Crystal, Space group, Case, Functional, Result
Y2Pt, "Pnma, No. 62", -, r2SCAN meta-GGA, longest Y bond length in the first coordination shell 3.055 Å
LiYBr4, "P2/m, No. 10", -1% uniaxial deformation along [010], r2SCAN+D3(BJ), ΔE vs. the undeformed cell 0.414 meV/atom; applied uniaxial stress (σ > 0 for tension) -0.450 GPa
Co4Pd4PtCu4, "I4/m, No. 87", -, PET-OMat-S (machine-learned potential), Voigt–Reuss–Hill shear modulus 58.38 GPa; Young's modulus (Voigt–Reuss–Hill average) 156.7 GPa; single-crystal elastic constant C11 218.2 GPa; single-crystal elastic constant C12 129.9 GPa; single-crystal elastic constant C13 144.5 GPa; single-crystal elastic constant C33 211.1 GPa
In4GaN5, I-4, +1.2% biaxial strain in the (001) plane, r2SCAN meta-GGA, ΔE vs. the undeformed cell 2.038 meV/atom; mean in-plane stress σ∥ (positive = tensile) 1.831 GPa